1. RuTi (Pm3̄m, No. 221), magnesium impurity atoms dissolved, chemical-potential range limited by precipitation of the pure elements or by vacancies forming spontaneously, without other compounds as competing phases: RPBE on r²SCAN geometries (remark: the same calculation in r2SCAN missed its lab check; may not be converged with the cell's size; this route is in doubt) equilibrium activation energy of diffusion by Ti vacancies, from its most stable site (Ru-rich) 4.60 eV, equilibrium activation energy of diffusion by Ti vacancies, from its most stable site (Ti-rich) 6.37 eV